First-principles data

formula & space group & functional & imaginary part of the dielectric constant due to interband transitions at 0.5 eV & imaginary part of the dielectric constant due to interband transitions at 0.75 eV & imaginary part of the dielectric constant due to interband transitions at 1 eV & imaginary part of the dielectric constant due to interband transitions at 1.25 eV & imaginary part of the dielectric constant due to interband transitions at 1.5 eV & imaginary part of the dielectric constant due to interband transitions at 2 eV \\
\hline
Ba2In6Ge3 & P-62m, no. 189 & r²SCAN & 62 & 43 & 41 & 36 & 30 & 26 \\